Computed values

[r2SCAN+rVV10 with PBEsol's Born charges and ε∞] perovskite SrTiO3/CaZrO3 (001) superlattice, 1 and 1 cation planes in turn, stress-free, space group Pc, pseudocubic axes a ≤ b, single domain at 0 K and fixed strain (remark: this method missed its lab check; the cell is polar, so this may be a frozen ferroelectric's response; omits the quantum motion that keeps real SrTiO3 non-polar): smallest eigenvalue of the static dielectric tensor = 31.8, median eigenvalue of the static permittivity tensor εs = 48.6, ε_static (largest eigenvalue) = 74.1
[PBEsol] perovskite phase of SrSnO3, (111) film at +2% biaxial strain, space group P21/c, pseudocubic axes a ≤ b ≤ c, single domain at 0 K and fixed strain (remark: not checked against measurements): smallest eigenvalue of the static dielectric tensor = 16.4, median eigenvalue of the static permittivity tensor εs = 18.3, ε_static (largest eigenvalue) = 19.9
[LDA] anatase-type TiO2 with Zr occupying 2 of the Ti sites in 8 formula units, one quasi-random cell, stress-free, space group P-1, the ideal anatase cell's axes a ≤ b, single domain at 0 K and fixed strain (remark: the same calculation in r2SCAN+rVV10 missed its lab check): smallest eigenvalue of the static dielectric tensor = 22.9, median eigenvalue of the static permittivity tensor εs = 45.5, ε_static (largest eigenvalue) = 80.3
[PBEsol] perovskite phase of BaSnO3, (111) film at 0% biaxial strain, space group R-3c, pseudocubic axes a ≤ b ≤ c, single domain at 0 K and fixed strain (remark: not checked against measurements; its symmetry isn't settled; the gap is narrow, which makes responses unsure): smallest eigenvalue of the static dielectric tensor = 21.0, median eigenvalue of the static permittivity tensor εs = 21.0, ε_static (largest eigenvalue) = 22.2
[r2SCAN+rVV10 with PBEsol's Born charges and ε∞] perovskite SrTiO3 with 1 Bi and 1 Na both substituting for Sr per 4 formula units, lowest arrangement found, stress-free, space group Pm, pseudocubic axes a ≤ b ≤ c, single domain at 0 K and fixed strain (remark: this method missed its lab check; the cell is polar, so this may be a frozen ferroelectric's response; omits the quantum motion that keeps real SrTiO3 non-polar): smallest eigenvalue of the static dielectric tensor = 29.8, median eigenvalue of the static permittivity tensor εs = 65.6, ε_static (largest eigenvalue) = 74.3
[LDA] perovskite phase of BaCeO3, stress-free, space group Pnma, pseudocubic axes a ≤ b ≤ c, single domain at 0 K and fixed strain: smallest eigenvalue of the static dielectric tensor = 24.1, median eigenvalue of the static permittivity tensor εs = 26.1, ε_static (largest eigenvalue) = 26.2
[PBEsol] perovskite phase of CaHfO3, (110) film at -2% biaxial strain, space group Pnma, pseudocubic axes a ≤ b, single domain at 0 K and fixed strain (remark: not checked against measurements): smallest eigenvalue of the static dielectric tensor = 24.4, median eigenvalue of the static permittivity tensor εs = 25.5, ε_static (largest eigenvalue) = 29.7
[LDA] (Sc, Cl) co-doped rutile TiO2 with 2 Sc replacing Ti and 2 Cl replacing O in 8 formula units, lowest arrangement found, stress-free, space group Imma, the ideal rutile cell's axes a ≤ b, single domain at 0 K and fixed strain (remark: the same calculation in r2SCAN+rVV10 missed its lab check; functionals disagree over twofold along one direction; undoped rutile TiO2 comes out much too soft): smallest eigenvalue of the static dielectric tensor = 45.1, median eigenvalue of the static permittivity tensor εs = 45.8, ε_static (largest eigenvalue) = 141
[PBEsol] SrTiO3 (perovskite, 8 f.u. cell, 2 La in place of Sr, 2 Al in place of Ti), one quasi-random cell, stress-free, space group Cm, pseudocubic axes a ≤ b ≤ c, single domain at 0 K and fixed strain (remark: the same calculation in r2SCAN+rVV10 missed its lab check; functionals disagree on whether it's polar; the cell is polar, so this may be a frozen ferroelectric's response; omits the quantum motion that keeps real SrTiO3 non-polar): smallest eigenvalue of the static dielectric tensor = 110, median eigenvalue of the static permittivity tensor εs = 166, ε_static (largest eigenvalue) = 298
[LDA] rutile-phase TiO2 containing 1 In and 1 Ta in place of Ti atoms per 8 formula units, lowest arrangement found, stress-free, space group Cm, the ideal rutile cell's axes a ≤ b, single domain at 0 K and fixed strain (remark: the same calculation in r2SCAN+rVV10 missed its lab check; a very soft mode makes the permittivity uncertain along one axis; functionals give different space groups; the cell is polar, so this may be a frozen ferroelectric's response; undoped rutile TiO2 comes out much too soft): smallest eigenvalue of the static dielectric tensor = 110, median eigenvalue of the static permittivity tensor εs = 136, ε_static (largest eigenvalue) = 457
[LDA] perovskite SrTiO3/SrZrO3 (110) superlattice, 1 and 1 cation planes in turn, stress-free, space group P21, pseudocubic axes a ≤ b, single domain at 0 K and fixed strain (remark: the same calculation in r2SCAN+rVV10 missed its lab check; the cell is polar, so this may be a frozen ferroelectric's response; omits the quantum motion that keeps real SrTiO3 non-polar): smallest eigenvalue of the static dielectric tensor = 26.2, median eigenvalue of the static permittivity tensor εs = 42.5, ε_static (largest eigenvalue) = 55.7
[r2SCAN+rVV10 with PBEsol's Born charges and ε∞] perovskite SrZrO3, (001) film at -3% biaxial strain, space group P21/m, pseudocubic axes a ≤ b, single domain at 0 K and fixed strain (remark: not checked against measurements): smallest eigenvalue of the static dielectric tensor = 24.9, median eigenvalue of the static permittivity tensor εs = 27.3, ε_static (largest eigenvalue) = 58.7
[r2SCAN+rVV10 with PBEsol's Born charges and ε∞] perovskite-structured CaTiO3 with 1 vacancy on the Ca sublattice and 1 on the O sublattice per 8 f.u., lowest arrangement found, stress-free, space group P1, pseudocubic axes a ≤ b ≤ c, single domain at 0 K and fixed strain (remark: this method missed its lab check; functionals disagree over twofold along one direction; functionals give different space groups; the cell is polar, so this may be a frozen ferroelectric's response; r2SCAN+rVV10 overestimates undoped CaTiO3's permittivity): smallest eigenvalue of the static dielectric tensor = 42.6, median eigenvalue of the static permittivity tensor εs = 73.4, ε_static (largest eigenvalue) = 121
[LDA] rutile-type TiO2, (110) film at -0.5% biaxial strain, space group Cmmm, the ideal rutile cell's axes a ≤ b, single domain at 0 K and fixed strain (remark: the same calculation in r2SCAN+rVV10 missed its lab check; undoped rutile TiO2 comes out much too soft): smallest eigenvalue of the static dielectric tensor = 123, median eigenvalue of the static permittivity tensor εs = 233, ε_static (largest eigenvalue) = 253
[PBEsol] rutile TiO2 with 1 Be substituting for Ti and 1 Be interstitial per 16 formula units, lowest arrangement found, stress-free, space group C2/m, the ideal rutile cell's axes a ≤ b, single domain at 0 K and fixed strain (remark: the same calculation in r2SCAN+rVV10 missed its lab check; the rutile cell is partly reconstructed; the rutile cell can't hold a distortion that may lower it; undoped rutile TiO2 comes out much too soft): smallest eigenvalue of the static dielectric tensor = 87.4, median eigenvalue of the static permittivity tensor εs = 182, ε_static (largest eigenvalue) = 366
[r2SCAN+rVV10 with PBEsol's Born charges and ε∞] perovskite phase of SrTiO3, (110) film at -0.5% biaxial strain, space group Cm, pseudocubic axes a ≤ b, single domain at 0 K and fixed strain (remark: this method missed its lab check; a very soft mode makes the permittivity uncertain normal to the film; functionals disagree on whether it's polar; the cell is polar, so this may be a frozen ferroelectric's response; its symmetry isn't settled; omits the quantum motion that keeps real SrTiO3 non-polar): smallest eigenvalue of the static dielectric tensor = 830, median eigenvalue of the static permittivity tensor εs = 840, ε_static (largest eigenvalue) = 1830
[r2SCAN+rVV10 with PBEsol's Born charges and ε∞] rutile TiO2 with 1 Ti replaced by Mg and 1 oxygen vacancy in a supercell of 8 formula units, lowest arrangement found, (110) film at 0% biaxial strain, space group Cm, the ideal rutile cell's axes a ≤ b, single domain at 0 K and fixed strain (remark: this method missed its lab check; for one orientation of the dopants; the cell is polar, so this may be a frozen ferroelectric's response; undoped rutile TiO2 comes out much too soft): smallest eigenvalue of the static dielectric tensor = 66.1, median eigenvalue of the static permittivity tensor εs = 69.2, ε_static (largest eigenvalue) = 101
[PBEsol] Ba-doped SrTiO3 perovskite (4 Ba replacing Sr per 8 f.u.), one quasi-random cell, (001) film clamped to the lattice of SrMoO3, space group Cc, pseudocubic axes a ≤ b, single domain at 0 K and fixed strain (remark: the same calculation in r2SCAN+rVV10 missed its lab check; functionals disagree over twofold along one direction; for one orientation of the dopants; the cell is polar, so this may be a frozen ferroelectric's response; omits the quantum motion that keeps real SrTiO3 non-polar): smallest eigenvalue of the static dielectric tensor = 58.3, median eigenvalue of the static permittivity tensor εs = 110, ε_static (largest eigenvalue) = 235
[r2SCAN+rVV10 with PBEsol's Born charges and ε∞] perovskite phase of LaScO3, (111) film at +2% biaxial strain, space group P21/c, pseudocubic axes a ≤ b ≤ c, single domain at 0 K and fixed strain (remark: not checked against measurements): smallest eigenvalue of the static dielectric tensor = 30.2, median eigenvalue of the static permittivity tensor εs = 30.9, ε_static (largest eigenvalue) = 34.9
[PBEsol] perovskite SrHfO3, (111) film at -2% biaxial strain, space group P21/c, pseudocubic axes a ≤ b ≤ c, single domain at 0 K and fixed strain (remark: not checked against measurements): smallest eigenvalue of the static dielectric tensor = 24.1, median eigenvalue of the static permittivity tensor εs = 24.9, ε_static (largest eigenvalue) = 29.8
[PBEsol] Ca-doped SrTiO3 perovskite (4 Ca replacing Sr per 8 f.u.), one quasi-random cell, (001) film at +2% biaxial strain, space group Pm, pseudocubic axes a ≤ b, single domain at 0 K and fixed strain (remark: the same calculation in r2SCAN+rVV10 missed its lab check; the perovskite cell's tilts and polarity may come from its cation order; for one orientation of the dopants; the cell is polar, so this may be a frozen ferroelectric's response; omits the quantum motion that keeps real SrTiO3 non-polar): smallest eigenvalue of the static dielectric tensor = 29.1, median eigenvalue of the static permittivity tensor εs = 64.0, ε_static (largest eigenvalue) = 73.1
[LDA] N-doped rutile TiO2 (2 N on O sites and 1 O vacancy per 16 formula units), lowest arrangement found, stress-free, space group Cm, the ideal rutile cell's axes a ≤ b, single domain at 0 K and fixed strain (remark: the same calculation in r2SCAN+rVV10 missed its lab check; the cell is polar, so this may be a frozen ferroelectric's response; undoped rutile TiO2 comes out much too soft): smallest eigenvalue of the static dielectric tensor = 110, median eigenvalue of the static permittivity tensor εs = 194, ε_static (largest eigenvalue) = 369
[PBEsol] perovskite phase of LaAlO3, (111) film at -2% biaxial strain, space group C2/m, pseudocubic axes a ≤ b ≤ c, single domain at 0 K and fixed strain (remark: not checked against measurements): smallest eigenvalue of the static dielectric tensor = 22.0, median eigenvalue of the static permittivity tensor εs = 23.9, ε_static (largest eigenvalue) = 25.2
[PBEsol] anatase TiO2 supercell of 8 formula units with 1 Y and 1 V substituting for Ti, lowest arrangement found, stress-free, space group Cm, the ideal anatase cell's axes a ≤ b, single domain at 0 K and fixed strain (remark: the same calculation in r2SCAN+rVV10 missed its lab check; a very soft mode makes the permittivity uncertain along one axis; functionals disagree over twofold along one direction; functionals give different space groups; the cell is polar, so this may be a frozen ferroelectric's response): smallest eigenvalue of the static dielectric tensor = 21.9, median eigenvalue of the static permittivity tensor εs = 58.6, ε_static (largest eigenvalue) = 391